Simulation summary

WC run on Ni4Y3As4 in No. 71 (remark: doubtful: it includes the strain energy of another functional's geometry) finished: E_form = -1.0 eV per atom
DFT (PBEsol) run on Al8SiCN4S2 in No. 38, uniaxial strain ∥ [100]: -3% finished: calculated band gap = 0.0 eV
HSEsol run on Co2P in No. 139 finished: calculated band gap = 0.0 eV
DFT (PBEsol) run on PbCdPSb in No. 24, in the CdPbAsSb lattice finished: electronic DOS in a window of about ±0.2 eV centered on the Fermi energy = 0.137 states/eV per atom